DFT (LDA) run on chalcopyrite CdGeP2 (space group I-42d), Bi substituting for Ge, 1 in 10 finished: net magnetic moment of the simulation cell (spin only) = 0.926 μ_B, largest on-site spin moment = 0.066 μ_B
HSE12s run on Ca2ZnO3 (space group Cmc21), (100) surface, 11.2 Å film finished: calculated band-gap energy = 3.34 eV
hybrid DFT (HSE06) run on ZnCaBa4, (101)-cut slab, ca. 8 Å thick, in the ordered crystal's own setting (remark: doubtful: this k-mesh is coarse for a metal) finished: WF = 2.30 eV
DFT-PBEsol run on InTi (100) (space group Pmma), film thickness 9.7 Å finished: surface energy per unit area = 1.25 J/m2
rVV10 run on PbCdSn2Se4 (space group Pm), neutral Sn vacancy (site 1 of 2), 32-atom cell, from the pure elements finished: E_f = 1.25 eV
hybrid DFT (HSE06) run on Al4Ti2Sc (space group I4/mmm), neutral missing Ti atom, pure-element reservoirs, 28-atom supercell (remark: doubtful: it includes the strain energy of another functional's geometry) finished: E_f = 2.42 eV
r2SCAN+D3(BJ) run on ZnSnCdO3 (010) (space group P2_1/m), film thickness 4.4 Å finished: EA = 4.04 eV
PBEsol+DMFT run on Ti4P3 (space group I-43d), neutral Ti interstitial, simulation box of 28 atoms finished: largest long-lived d-shell local moment in the paramagnetic state = 0.151 μ_B, maximum equal-time d-shell moment = 1.657 μ_B